First-principles data

Within PBEsol, an Al3 Fe4 Mn1(110) slab (P4/mmm) (6.0 Å film) is found to have an electronic DOS in a window of about ±0.2 eV centered on the Fermi energy of 1.303 states/eV per atom, a spin polarization P close to the Fermi level of -30.20 % and a maximum local spin moment of 1.942 μB.